r2SCAN-D4//ωB97X-D3(BJ) gives gas-phase C2F5COF fragmenting into CF2CF2CFO and atomic fluorine (parent molecule: pentafluoropropionyl fluoride) (remark: not checked against measurements) a bond dissociation energy (BDE) at 0 K of 5.14 eV. B2GP-PLYP-D3(BJ)//ωB97X-D3(BJ) gives the gas-phase dissociation InMeF → InMe + F (remark: not checked against measurements) a bond dissociation energy (BDE) at 0 K of 3.60 eV. r2SCAN-D4//ωB97X-D3(BJ) gives the gas-phase dissociation PMe2Ph → PMe2 + Ph (remark: not checked against measurements) a bond dissociation energy (BDE) at 0 K of 3.27 eV. PBE0-D3(BJ)//ωB97X-D3(BJ) gives gas-phase B(O)H fragmenting into BH and atomic oxygen (remark: not checked against measurements) a bond dissociation energy (BDE) at 0 K of 9.61 eV. PBE0-D3(BJ)//ωB97X-D3(BJ) gives the gas-phase dissociation In(SiCl3)Cl2 → In(SiCl3)Cl + Cl (remark: not checked against measurements) a bond dissociation energy (BDE) at 0 K of 3.73 eV. B2GP-PLYP-D3(BJ)//ωB97X-D3(BJ) gives gas-phase ZrCl2I fragmenting into ZrCl2 and atomic iodine (remark: not checked against measurements) a bond dissociation energy (BDE) at 0 K of 3.90 eV. r2SCAN-D4//ωB97X-D3(BJ) predicts that the gas-phase dissociation nacnac → CH3NCCHC(CH3)NCH3 + CH3 (parent molecule: the neutral radical of the N,N'-dimethyl-2,4-pentanediiminato ligand) (remark: not checked against measurements) has a bond dissociation energy (BDE) at 0 K of 1.62 eV. ωB97M-V//ωB97X-D3(BJ) gives gas-phase AsOBr2 fragmenting into AsOBr and atomic bromine (remark: not checked against measurements) a bond dissociation energy (BDE) at 0 K of 0.73 eV. ωB97M-V//ωB97X-D3(BJ) gives the gas-phase dissociation Ru(chd)(CO)3 → Ru(chd)(CO)2 + CO (chd: 1,3-cyclohexadiene) (remark: not checked against measurements) a bond dissociation energy (BDE) at 0 K of 1.62 eV. ωB97M-V//ωB97X-D3(BJ) gives the gas-phase dissociation AlMe(nPr) → Al(nPr) + CH3 (remark: not checked against measurements) a bond dissociation energy (BDE) at 0 K of 1.82 eV. B2GP-PLYP-D3(BJ)//ωB97X-D3(BJ) gives the gas-phase dissociation Si(O)HBr → SiOBr + H (remark: not checked against measurements) a bond dissociation energy (BDE) at 0 K of 3.39 eV. ωB97M-V//ωB97X-D3(BJ) gives the gas-phase dissociation Se(CF3) → Se + CF3 (remark: not checked against measurements) a bond dissociation energy (BDE) at 0 K of 2.68 eV.